{"compound": "gas-phase ion-pair formation e⁻ + SnMe3(SMe) → SnMe2(SMe)⁺ + CH3⁻ + e⁻", "method": "CCSD(T)//ωB97X-D3(BJ)", "remark": "not checked against measurements", "E_th (thermochemical, 0 K) [eV]": 9.21}
{"compound": "gas-phase dissociative electron attachment e⁻ + ScEt2(NH2) → ScEt(NH2)⁻ + C2H5", "method": "PBE0-D3(BJ)//ωB97X-D3(BJ)", "remark": "not checked against measurements", "E_th (thermochemical, 0 K) [eV]": 2.13}
{"compound": "the gas-phase dissociative electron attachment e⁻ + P(SiMe3)Cl2 → PCl2⁻ + SiMe3", "method": "ωB97M-V//ωB97X-D3(BJ)", "remark": "not checked against measurements", "E_th (thermochemical, 0 K) [eV]": 1.36}
{"compound": "gas-phase dissociative ionization e⁻ + NbCl5(NHMe2) → NbCl5⁺ + HNMe2 + 2 e⁻", "method": "ωB97M-V//ωB97X-D3(BJ)", "remark": "not checked against measurements", "E_th (thermochemical, 0 K) [eV]": 11.42}